First-principles data

formula	symmetry	system	theory	remark	result
SiGe5N8	Pm	+2.4% uniaxial strain along [010], other dimensions held	DFT-PBE	-	mean nearest-neighbour distance 1.832 Å; minimum distance from N to its nearest neighbors 1.752 Å; longest N bond length in the first coordination shell 1.893 Å
Sb3AsSe3	R3m	ε = +2.4% along [1-100], all other strain components zero	PBE+D3(BJ)	doubtful	CBM effective mass 1.43 m0
Al2SeS	P-6m2	-	PBE+D3(BJ)	-	B0 33 GPa
Y6ScInN8	C2/m	+4.5% uniaxial strain along [100]	DFT-r2SCAN	-	hole effective mass (harmonic mean over directions) 0.538 m0; E_strain 26.91 meV/atom; uniaxial stress (tension positive) 13.95 GPa
wurtzite AlSb	-	under biaxial strain of +2% in the (10-10) plane, other dimensions fixed	PET-OMat-S (machine-learned potential)	-	E_strain 8.192 meV/atom; mean in-plane stress (negative in compression) 2.098 GPa
L12 Fe3Ga	Pm-3m	-	DFT (LDA)	-	net magnetic moment μ 1.66 μB/atom
KNbO3	Amm2	Pm starting geometry	PBEsol0	-	theoretical band gap Eg 4.17 eV
ordered Ti0.5Zr0.5C	R-3m	-	SCAN	-	near-Fermi-level density of states (DOS, window half-width ≈ 0.2 eV) 0.136 states/eV per atom
Cd2SSe	P3m1	-	optB88-vdW	-	theoretical band gap Eg 0.52 eV
MgSnGe2Sb4	Cm	ε = +3% along [010], all other strain components zero	SCAN	-	theoretical band gap Eg 0.00 eV
Al3PAs2	Imm2	-	GFN1-xTB (tight binding)	-	volume 21.5 Å3/atom
FePt2	I4/mmm	-	DFT-PBE	-	theoretical band gap Eg 0.00 eV
Sc2TaNbO8	C2	-	LAK	doubtful	hole effective mass (harmonic mean over directions) 2.430 m0
SnHfSi2O8	Imm2	-	TASK	-	theoretical smallest direct gap 4.801 eV
ZrTiN2O	Cm	at p = 20 GPa	DFT-HSE06	-	theoretical smallest direct gap 2.592 eV
LiInO2	I41/amd	at 5 GPa	DFT-PBEsol	-	hole effective mass (harmonic mean over directions) 0.914 m0